Computed values

According to r²SCAN+rVV10, a (100) slab of monoclinic KC6HO4Cl2·2H2O (P21/c) (top layer a half-occupied layer of H, then O) has a cleavage energy of 26.6 meV Å⁻² and a direction-averaged surface stress (tensile positive) of 0.2 N/m.

According to r2SCAN, a (10-11) slab of trigonal MgZnSnF6 (P312) (top layer F, then F and Mg and, on the other side, top layer F, then F and Zn) has an avg. surface energy γs of 0.31 J m⁻², an offset of occupied surface levels above the VB edge of 0.31 eV and a mean direction-averaged surface stress (tensile positive) of 0.5 N/m.

At the r²SCAN with HSE06 band edges level, an O interstitial in cubic hafnium pyrovanadate (HfV2O7) (Pa-3) (under the most favorable growth conditions for the defect) shows an energy of defect formation with the Fermi level at the gap centre of 2.26 eV.

At the r2SCAN level, Y on Ca's site next to interstitial F in CaF2 (Fm-3m) shows an ε(+/0) − Ev of 0.40 eV.

At the r2SCAN level, a (10-10) slab of trigonal SrAl2Si2 (P-3m1) (top layer a half-occupied layer of Sr, then AlSi) shows a surface energy per unit area of 0.93 J m⁻².

At the r2SCAN level, a (101) slab of orthorhombic ZnSnAsP (I212121) (top layer a half-occupied layer of P, then Zn, from the bulk band edges) shows a CBM depth below vacuum of 4.16 eV.

At the r²SCAN+rVV10 with HSE06 band edges level, a H interstitial in cubic RbPaS3 (Pm-3m) shows a number of unpaired electrons (q = +1) of 0.00, a number of unpaired electrons (q = 0) of 1 and a number of unpaired electrons (q = -1) of 0.00.

At the r²SCAN with HSE06 band edges level, a substitutional Cd impurity at the Ag site in monoclinic K2Ag4S3 (C2/m) (4i site at (0.09, 0, 0.01), under the growth conditions most favorable for the defect) shows an energy of formation for net charge +1 with the electron chemical potential at the VBM of 0.14 eV and an energy of formation for net charge 0 with the electron chemical potential at the VBM of 0.99 eV.

At the r²SCAN+rVV10 with HSE06 band edges level, a Cu interstitial in zinc-blende gallium antimonide (under the most favorable growth conditions for the defect) shows an energy of formation for net charge 0 with the electron chemical potential at the VBM of 1.97 eV.

At the r2SCAN level, the (001) surface of TbNiGa (Pnma) (ending in Tb over Ni) shows an outward relaxation of surface Tb atoms relative to the slab center of -0.15 Å.

According to r²SCAN+rVV10 with HSE06 band edges, a substitutional Br impurity at the Se site in orthorhombic KAuSe (Cmcm) (under the most favorable growth conditions for the defect) has an energy of formation for net charge +1 with the electron chemical potential at the VBM of 1.23 eV and an energy of formation for net charge -1 with the electron chemical potential at the VBM of 3.48 eV.

At the r²SCAN with HSE06 band edges level, a substitutional Ho impurity at the Ag site in chalcopyrite silver aluminum selenide (I-42d) (under the most favorable growth conditions for the defect) (remark: further charges may be stable) shows an energy of formation for net charge +2 with the electron chemical potential at the VBM of -0.45 eV and an energy of formation for net charge 0 with the electron chemical potential at the VBM of 3.32 eV.

At the r²SCAN+rVV10 with HSE06 band edges level, a substitutional F impurity at the S site in monoclinic Ge2SiS4 (P21/c) (Wyck. 4e, frac. coords 0.25 0.54 0.41, defect's lowest-energy growth limit) (remark: further charges may be stable) shows an energy of formation for net charge +1 with the electron chemical potential at the VBM of -0.65 eV, an energy of formation for net charge 0 with the electron chemical potential at the VBM of 1.35 eV and an energy of formation for net charge -1 with the electron chemical potential at the VBM of 3.35 eV.

At the r²SCAN with HSE06 band edges level, Mg on the Al site in tetragonal MgAl2SiN4 (I-42m) (remark: further charges may be stable) shows a zero-phonon energy for electron capture at a centre of charge 0 of 3.35 eV, a Franck–Condon shift for electron capture at charge 0 of 0.67 eV, a mean energy of the phonons coupled to electron capture by a center of charge 0 of 81 meV, a lower limit of the Huang-Rhys parameter for electron capture at q = 0 of 8.2, a classical energy barrier to non-radiative electron capture by the defect in charge state 0 of 2.69 eV and a free-to-bound emission peak (radiative electron capture, initial q = 0) of 2.68 eV.

At the r2SCAN level, Ni2Sc2O7 (Fd-3m) shows a distance between the nearest nickel and oxygen atoms of 1.85 Å and a distance between the nearest scandium and oxygen atoms of 2.05 Å.

At the r²SCAN+rVV10 with HSE06 band edges level, rhombohedral CdInSbTe (R3m) shows a Fermi-level limit for hole doping measured upward from the top of the valence band of 0.03 eV and an n-type doping limit below the CBM of -0.24 eV.

According to r2SCAN, a (111) slab of B2 MgAg (top layer a half-occupied layer of Ag, then Mg) has an outward relaxation of surface Ag atoms relative to the slab center of -0.41 Å.

At the r2SCAN level, the neutral O vacancy in orthorhombic BaLaGaO4 (P212121) (under O-rich growth conditions, 4a site at x = 0.15, y = 0.75, z = 0.46) shows an E_f (unrelaxed) of 5.33 eV and a change in net magnetic moment of 0.0 Bohr magnetons.

At the r²SCAN with HSE06 band edges level, the In vacancy in monoclinic Bi3In5S12 (C2/m) (2c site (0, 0, 0.5), most favorable growth conditions for this defect) (remark: further charges may be stable) shows an energy of defect formation with the Fermi level at the gap centre of 0.92 eV.

At the r²SCAN+U+rVV10 level, a (001) slab of orthorhombic CoMoTeO6 (P21212) (top layer 2 O, then Mo) shows an outward relaxation of surface O atoms relative to the slab center of 0.00 Å.

At the r2SCAN level, a (100) slab of orthorhombic ZrCrP (Pnma) (top layer Zr, then Cr) shows a surface energy per unit area of 2.30 J m⁻².

According to r²SCAN with HSE06 band edges, a H interstitial in orthorhombic BaB2Se6 (Cmce) (under the most favorable growth conditions for the defect) has an energy of formation for net charge +1 with the electron chemical potential at the VBM of 0.67 eV and an energy of formation for net charge -1 with the electron chemical potential at the VBM of 2.26 eV.

According to r2SCAN, a (100) slab of cubic Zn4P6N12Se (I-43m) (top layer a half-occupied layer of P, then 2 Zn, from the bulk band edges) has an ionization potential (IP) of 6.69 eV.

At the r2SCAN level, a (1-11) slab of triclinic silver dimolybdate (Ag2Mo2O7) (P-1) (top layer O, then Ag, from the bulk band edges) shows an ionization potential (IP) of 6.17 eV.